Pd₃In₂P (Cmcm), Hᵢ | r2SCAN | binding energy (BE) of one additional H atom: -0.73 eV | relaxation volume Ω_rel of an interstitial hydrogen atom: 3.9 Å³ | change in total cell magnetisation on addition of one hydrogen atom: 0.00 μ_B
Pd13B2 (P-1), interstitial H | r2SCAN | binding energy (BE) of one additional H atom: 0.27 eV | relaxation volume Ω_rel of an interstitial hydrogen atom: 4.0 Å³ | change in total cell magnetisation on addition of one hydrogen atom: 0.00 μ_B